Computed values

We ran DFT-r2SCAN on TmPd6Bi (P4/mmm) (no spin) and found that its density is 12.47 g/cc and its total density of states (TDOS) at EF is 0.332 per eV per atom. When InAsTe (Pnma) is calculated with DFT-HSE06, the calculated direct gap Eg^dir is 0.83 eV and the calculated Eg^SOC is 0.75 eV. We ran r2SCANh on Nb3Sb2Te5 (I-43m) and found that its V/N is 23.9 Å³ per atom. We ran r2SCAN+rVV10 on cobalt indium tin selenide (CoIn31Sn16Se16) (P2) and found that its highest magnetic moment on any atom is 1.97 μ_B, its magnetisation μ0M is 0.00 T and its energy advantage of parallel spin alignment over the best alternative arrangement is -2 meV per magnetic atom. We ran DFT-r2SCAN on Co2VSi (Fm-3m) and found that its heat of formation is -0.47 eV per atom. We ran DD-RSH-CAM with spin-orbit coupling on bismuth gallium sulfide (Bi2Ga4S9) (P2_1/m) and found that its calculated smallest vertical gap relative to the band gap Eg, both from DD-RSH-CAM is 0.02 eV. We ran r2SCAN+U on the (01-12) surface of Ag4Mn3O8 (R32) and found that its surface energy per unit area is 1.58 J m⁻². When the Cl_{i} defect in Cu-Zr-Sn compound Cu2ZrSn (P6_3/mmc) is calculated with DFT-r2SCAN (remark: with the framework broken), the single-atom chlorine binding energy in the host is -1.05 eV. We ran DFT-PBEsol on copper tin arsenide (CuSn2As3) (Cc) and found that its shear modulus G is 28 GPa and its modulus of elasticity is 73 GPa. We ran DFT-PBEsol on yttrium magnesium rhodium silicide (YMg32Rh31Si32) (Cm) and found that its density is 5.58 g/cc, its ΔE vs. competing phases is 28 meV/atom and its total density of states (TDOS) at EF is 0.38 per eV per atom. We ran GW (G0W0@r2SCAN) on AsCa2NZn (P2_1/m) (start: r²SCAN) and found that its calculated Eg is 1.81 eV. We ran MS2 on the Pd-Cu-Ga compound PdCu3Ga8 (P4/mmm) and found that its heat of formation is -0.20 eV per atom. When the Ag-Au-Zn compound Ag4AuZn4 (I4/mmm) is calculated with DFT-r2SCAN, the bulk modulus B0 is 110 GPa. When a (100) slab of orthorhombic InLaO3 is calculated with r2SCAN+rVV10, the surface energy per unit area is 1.37 J m⁻². When an isolated Ca solute atom in titanium nitride (Ti3N) (R-3c) is calculated with DFT-r2SCAN, the solution energy of Ca relative to its pure element is 2.74 eV, the dissolution energy of calcium at saturation is 2.74 eV and the Ca-induced volume change per dopant atom is 8.4 Å3. We ran DFT-r2SCAN on a (0001) slab of gold gallium antimonide (Au2Ga2Sb) (P6_3/mmc) and found that its workfunction is 4.53 eV. We ran DFT-r2SCAN on the Ti-Cu-Al compound Ti2CuAl3 (R-3m) and found that its bulk modulus B0 is 127 GPa. We ran DFT-r2SCAN on cadmium zinc telluride (Cd2ZnTe3) (Imm2) and found that its shear modulus G is 17 GPa and its modulus of elasticity is 45 GPa. When a (10-10) slab of AsNiO3 (P-31m) (on: cation) is calculated with r2SCAN+U, the CO adsorption energy at a metal or metalloid cation site is -0.75 eV, the H2O adsorption energy at a metal or metalloid cation site is -1.21 eV and the adsorption energy difference (CO minus H2O) at a metal or metalloid cation site is 0.46 eV. When a (110) slab of lithium gold antimonide (Li2AuSb) (F-43m) is calculated with r2SCAN+rVV10, the workfunction is 3.53 eV. We ran a fit to the RPA's screening (on r2SCAN's bands) on Ag2CdGeSeTe3 (Cm) and found that its screening parameter is 1.16 Å⁻¹. We ran r2SCAN+rVV10 on the (210) surface of inverse perovskite Ba3PbO (Pm-3m) and found that its surface energy per unit area is 0.76 J m⁻². When Cu2S3SiTeZn (Cm) is calculated with DFT-HSE06, the calculated direct gap Eg^dir is 1.93 eV, the calculated Eg^SOC is 1.85 eV, the density is 4.56 g/cc and the ΔE vs. competing phases is 46 meV/atom. When sodium vanadium oxide (NaV3O8) (P2_1/m) is calculated with DD-r2SCANH, the calculated Eg is 4.31 eV.